Computed values

Task: estimate the r2SCAN meta-GGA result for tetragonal Pd3Mn2 [I4/mmm].
Answer: volume 14.8 Å3/atom

Task: estimate the r2SCAN+rVV10 result for NaAcCu2Sb2 [P-3m1].
Answer: volume 24.4 Å3/atom

Q: What does r2SCAN meta-GGA give for cubic CoMgNaH6 [F-43m]?
A: The volume is 7.8 Å3/atom.

Q: What does r2SCAN meta-GGA give for TaNb2Ga [P4/mmm]?
A: The volume is 17.2 Å3/atom.